DFT results

formula	symmetry	case	theory	result
tetragonal MgNb2B2	P4/mbm, no. 127	-	DFT-r2SCAN	ΔHf -0.35 eV/atom
tetragonal LiAgAl2Te4	I-4, no. 82	-	DFT-HSE06	calculated Eg (direct) 2.78 eV
Co7BeSi3	R3m	-	DFT-PBEsol	volume per atom 10.0 Å^3/atom
PtAl4Ge5	P-4m2	-	DFT-r2SCAN	volume per atom 20.4 Å^3/atom
rhombohedral W3B	R-3c, no. 167	(11-23) slab	DFT-r2SCAN	E_surf 3.02 J/m^2
rhombohedral TaB6	R-3m, no. 166	-	DFT-r2SCAN	net magnetization 0.00 Bohr magnetons per atom
tetragonal Mo2Sb3P2	P4/mmm, no. 123	-	r²SCAN+rVV10	net magnetization 0.00 Bohr magnetons per atom
monoclinic Fe3CrO6	Cm, no. 8	-	r²SCAN+U	ΔHf -1.82 eV/atom
orthorhombic Ag3Ga2P3	Cmc21, no. 36	-	r²SCAN+rVV10	volume per atom 18.4 Å^3/atom
rhombohedral LaNi6Cr7O18	R-3, no. 148	(10-10) slab	DFT-r2SCAN	E_surf 1.84 J/m^2
Li3YMn2Zr2N6	Pc	(010) surface	DFT-r2SCAN	E_surf 1.67 J/m^2
monoclinic SiSe3	Pc, no. 7	-	r²SCAN+rVV10	net magnetization 0.00 Bohr magnetons per atom